HfSiC2 (P63mc, #186) (at 2.5 gigapascals) was studied in GGA-PBEsol, where its a-axis lattice constant equals 3.329 Å, its unit-cell parameter c equals 10.67 Å, its volumetric mass density equals 7.479 g cm⁻³, its ⟨d_NN⟩ equals 1.937 Å, its shortest Si–neighbor distance in the first coordination shell equals 1.845 Å and its longest center-to-vertex distance in the Si coordination polyhedron equals 1.990 Å.

ordered Zr0.2Ti0.8N (R-3m, #166) was studied in GGA-PBE, where its a-axis lattice constant equals 3.057 Å, its unit-cell parameter c equals 37.45 Å, its volumetric mass density equals 5.797 g cm⁻³, its ⟨d_NN⟩ equals 2.148 Å, its shortest Zr–neighbor distance in the first coordination shell equals 2.256 Å and its longest center-to-vertex distance in the Zr coordination polyhedron equals 2.256 Å.

Bi2GaTl (P4/mmm, #123) was studied in GGA-PBEsol, where its a-axis lattice constant equals 4.712 Å, its unit-cell parameter c equals 4.981 Å, its volumetric mass density equals 10.39 g cm⁻³, its ⟨d_NN⟩ equals 3.332 Å, its shortest Tl–neighbor distance in the first coordination shell equals 3.332 Å and its longest center-to-vertex distance in the Tl coordination polyhedron equals 3.428 Å.

lutetium fluoride (P-3m1, #164) (at 4 gigapascals) was studied in GGA-PBEsol (remark: doubtful), where its a-axis lattice constant equals 3.752 Å, its unit-cell parameter c equals 4.166 Å, its ⟨d_NN⟩ equals 2.153 Å, its shortest Lu–neighbor distance in the first coordination shell equals 2.083 Å and its longest center-to-vertex distance in the Lu coordination polyhedron equals 2.224 Å.